Q: What does DFT (LDA) give for the (010) face of zirconium diphosphide (Pnma, #62) (d_slab = 5.2 Å)?
A: The DOS near EF (about ±0.2 eV) is 0.243 states/eV per atom.

Task: estimate the DFT-PBE result for the (10-10) face of TiHf2N3 (P-3m1, #164) (d_slab = 8.2 Å).
Answer: DOS near EF (about ±0.2 eV) 0.462 states/eV per atom

Q: What does RPBE give for a slab cut parallel to the (110) plane of Ga2RuLi (~11 Å thick, outermost Ga replaced by In)?
A: The DOS near EF (about ±0.2 eV) is 0.538 states/eV per atom.

Q: What does DFT-PBE give for a slab cut parallel to the (10-10) plane of dititanium oxide (roughly 10 angstroms thick)?
A: The DOS near EF (about ±0.2 eV) is 1.249 states/eV per atom.

Q: What does PBE+D3(BJ) give for a free-standing 2D crystal of TiHfS2Se2 (Pm, #6) (number of layers: 2) (remark: doubtful)?
A: The DOS near EF (about ±0.2 eV) is 0.120 states/eV per atom.

Task: estimate the DFT-PBEsol result for the (100) face of IrLaSi3 (I4mm, #107) (d_slab = 4.3 Å).
Answer: DOS near EF (about ±0.2 eV) 0.663 states/eV per atom

Q: What does DFT-PBE give for the (001) face of FeSi-type manganese monosilicide (d_slab = 4.5 Å)?
A: The DOS near EF (about ±0.2 eV) is 0.643 states/eV per atom, the spin polarisation in the vicinity of the Fermi level is -20.77 % and the maximum spin magnetic moment on a single atom is 2.853 μB.

Q: What does DFT-PBEsol give for the (010) face of NbWO4 (Cmmm, #65) (d_slab = 7.0 Å)?
A: The DOS near EF (about ±0.2 eV) is 0.480 states/eV per atom.

Q: What does revPBE give for the (001) surface of Ni2Cu3 (Immm) (12.4 Å film) (remark: doubtful)?
A: The DOS near EF (about ±0.2 eV) is 0.862 states/eV per atom.

Task: estimate the DFT-PBE result for epsilon-TiH2 (I4/mmm).
Answer: DOS near EF (about ±0.2 eV) 0.375 states/eV per atom

Task: estimate the DFT-r2SCAN result for WMn2Sn (Fm-3m) (remark: doubtful).
Answer: DOS near EF (about ±0.2 eV) 0.201 states/eV per atom

Q: What does DFT-PBEsol give for the (110) face of ZnAgPt2 (P4/mmm, #123) (d_slab = 4.0 Å) (remark: doubtful)?
A: The DOS near EF (about ±0.2 eV) is 0.622 states/eV per atom.

Task: estimate the DFT-PBEsol result for zinc-blende niobium mononitride (F-43m, #216).
Answer: DOS near EF (about ±0.2 eV) 0.686 states/eV per atom and avg. Fermi velocity vF 3.827 10⁵ m/s

Task: estimate the DFT (LDA) result for a free-standing 2D crystal of VAlSe2S2 (Pm, #6) (1 ML) (remark: doubtful).
Answer: DOS near EF (about ±0.2 eV) 0.411 states/eV per atom and spin polarisation in the vicinity of the Fermi level 32.74 %

Task: estimate the DFT-PBEsol result for the (010) face of B27 titanium monosilicide (d_slab = 5.4 Å).
Answer: DOS near EF (about ±0.2 eV) 0.618 states/eV per atom

Q: What does WC give for the (111) face of bcc gold (d_slab = 3.7 Å)?
A: The DOS near EF (about ±0.2 eV) is 0.408 states/eV per atom.

Task: estimate the r2SCAN+rVV10 result for the (100) face of InNiPdSb (Pmn21, #31) (d_slab = 5.5 Å).
Answer: DOS near EF (about ±0.2 eV) 0.561 states/eV per atom

Task: estimate the DFT-PBEsol result for the (001) surface of MnP-type WP (Pnma) (9.4 Å film).
Answer: DOS near EF (about ±0.2 eV) 0.577 states/eV per atom

Q: What does AM05 give for the (11-20) face of dibarium nitride (R-3m, #166) (d_slab = 3.9 Å)?
A: The DOS near EF (about ±0.2 eV) is 0.287 states/eV per atom.

Task: estimate the DFT-PBE result for a (100) film of TaW (about 8 Å thick, with Ti for the outermost Ta).
Answer: DOS near EF (about ±0.2 eV) 1.273 states/eV per atom

Task: estimate the DFT-PBEsol result for the (010) surface of TiAl2N3 (Pmmn) (6.1 Å film).
Answer: DOS near EF (about ±0.2 eV) 0.166 states/eV per atom

Q: What does DFT-r2SCAN give for the (11-20) face of ordered W0.5Mo0.5N (P3m1, #156) (d_slab = 8.7 Å)?
A: The DOS near EF (about ±0.2 eV) is 0.525 states/eV per atom.

Q: What does PBE+D3(BJ) give for rhombohedral bismuth (R-3m, #166) (remark: doubtful)?
A: The DOS near EF (about ±0.2 eV) is 0.046 states/eV per atom.

Q: What does DFT-r2SCAN give for the (101) surface of W2B (I4/mcm) (5.4 Å film)?
A: The DOS near EF (about ±0.2 eV) is 0.686 states/eV per atom.